First-principles data

An In atom (bonded to 5 O; 2.58 Å from the defect) at interstitial H (charge -1; as a hydroxyl; nearest metals Ga at 2.5 Å, In at 2.6 Å, In at 2.8 Å, In at 2.8 Å and In at 3.1 Å) in InGaZnO4 (amorphous, low density, 5.24 g/cm³) was studied in DFT-r2SCAN (remark: such values missed their lab check, which had only other elements; a learned potential made the glass; metals trap two of the electrons, and in HSE06 such forms are almost never as stable as charge +1), where its nuclear quadrupole interaction constant C_Q(¹¹⁵In) equals 128 MHz and its EFG asymmetry parameter η equals 0.57.
An In atom (bonded to 5 O at 2.11 to 2.21 Å) (the lower in coupling of 2 such) in amorphous In-Ga-Zn oxide (In:Ga:Zn = 2:3:1) (defect-free, quenched sample 2) was studied in DFT-r2SCAN (remark: such values missed their lab check, which had only other elements; a learned potential made the glass), where its nuclear quadrupole interaction constant C_Q(¹¹⁵In) equals -124 MHz and its EFG asymmetry parameter η equals 0.67.
An In atom (with a share of the trapped electrons; neighbours O at 2.14, 2.26, 2.36 and 2.56 Å; nearest metal Ga at 2.58 Å; 4.13 Å from the defect) at interstitial H (charge -1; as a hydroxyl; nearest metals Ga at 2.6 Å, Ga at 2.6 Å, Ga at 2.7 Å, Ga at 2.8 Å and Ga at 2.8 Å) in amorphous In-Ga-O with In:Ga = 1:5 was studied in HSE06 on r2SCAN geometries (remark: such values missed their lab check, which had only other elements; a learned potential made the glass; metals trap two of the electrons, and in HSE06 such forms are almost never as stable as charge +1; includes a lasting rearrangement of the glass), where its nuclear quadrupole interaction constant C_Q(¹¹⁵In) equals -395 MHz and its EFG asymmetry parameter η equals 0.34.
Within DFT-r2SCAN, an In atom (bonded to 6 O at 2.09 to 2.46 Å) in amorphous In-Ga oxide (In:Ga = 2:1) (defect-free, quenched sample 1) (remark: such values missed their lab check, which had only other elements; a learned potential made the glass) is found to have a nuclear quadrupole interaction constant C_Q(¹¹⁵In) of 278 MHz and an EFG asymmetry parameter η of 0.27.